Computed values

Calculations on a P_Sb center in AsCdSbSn [I212121, no. 24] (25% P doping) with r2SCAN yield a theoretical HOMO-LUMO energy gap ΔEHL of 0.000 eV.

With PBEsol, we obtain for calcium metatantalate [C2/m, no. 12] an arithmetic mean of the Voigt and Reuss shear moduli of 53.81 GPa, a Young's modulus E in the Hill approximation of 137.7 GPa, a Poisson's ratio from the Hill-averaged bulk and shear moduli of 0.280, a longitudinal sound velocity vl (polycrystalline) of 5.113 km/s and a polycrystalline transverse sound velocity of 2.829 km/s.